Compound  System  Method  Remark  Result
Al-terminated D023-ZrAl₃(110) slab with adsorbed atomic Cl  1.47 nm² cell  r2SCAN+rVV10//rev-vdW-DF2  not checked against measurements; the surface itself rearranges; at best metastable in rev-vdW-DF2; may be far too high, as forms that rebuild the surface were set aside  mean formation energy per adsorbate at 11.6 per nm², against Cl₂(g) -2.18 eV
adlayer of atomic F on Al/Cu-terminated θ-CuAl₂(101)  1.41 nm² cell  r2SCAN+rVV10//rev-vdW-DF2  not checked against measurements; lies above a mixture of thinner and denser layers in rev-vdW-DF2  mean formation energy per adsorbate at 4.3 per nm², against F₂(g) -4.44 eV
adlayer of Me-amd on Al/Cu-terminated η2-CuAl(001) (axes b < c < a)  1.48 nm² cell, Me-amd: N,N'-dimethylacetamidinate  r2SCAN+rVV10//rev-vdW-DF2  not checked against measurements; a forced packing, past saturation  average formation energy ΔE_form per adsorbed species at 4.1 adsorbates/nm², with gaseous CH₄, NH₃ and H₂ as references 3.57 eV
NH adsorbed on Ir(100)  1.19 nm² cell  RPBE//rev-vdW-DF2  -  average formation energy per adsorbed species at 13.4 per square nanometre, relative to NH₃ and H₂ in the gas phase 0.97 eV